crystal & space group & system & functional & result \\
\hline
Ga3Al2P3Sb2 & Imm2 & -1% biaxial strain in the (001) plane & GGA-PBEsol & E(ε) − E(0) 1.633 meV atom⁻¹; mean in-plane stress (negative in compression) -1.138 GPa \\
cubic perovskite CsCaBr3 & - & under uniaxial strain of +1% in the [001] direction & GGA-PBEsol & E(ε) − E(0) 0.454 meV atom⁻¹; σ_uniaxial (tensile > 0) 0.451 GPa \\
Ga3BP4 & P-4m2, No. 115 & biaxial ε∥ = +2.25%, (001) plane & OFR2 & E(ε) − E(0) 9.493 meV atom⁻¹; mean in-plane stress (negative in compression) 3.529 GPa \\
Li3YSc2S3Te3 & P31m, No. 157 & +1.6% biaxial strain parallel to (10-10), zero out-of-plane strain & PET-OMAD-S (machine-learned potential) & E(ε) − E(0) 3.587 meV atom⁻¹; mean in-plane stress (negative in compression) 1.462 GPa \\
SnGe3S2Se2 & R3m & -1.5% biaxial strain in the (0001) plane, other dimensions held & SG4 & E(ε) − E(0) 4.715 meV atom⁻¹; mean in-plane stress (negative in compression) -2.288 GPa \\
Cu2Co2PtNi & P4/mmm, No. 123 & +1% biaxial strain parallel to (001), zero out-of-plane strain & SevenNet-l3i5 (machine-learned potential) & E(ε) − E(0) 3.492 meV atom⁻¹; mean in-plane stress (negative in compression) 4.489 GPa \\
HfGeO4 & Cmmm & +2% biaxial strain in the (001) plane & vdW-DF-cx & E(ε) − E(0) 10.05 meV atom⁻¹; mean in-plane stress (negative in compression) 7.414 GPa \\
Cu3AgCl4 & I-42m, No. 121 & +1.6% biaxial strain parallel to (001), zero out-of-plane strain & DFT-LDA & E(ε) − E(0) 3.850 meV atom⁻¹; mean in-plane stress (negative in compression) 1.914 GPa \\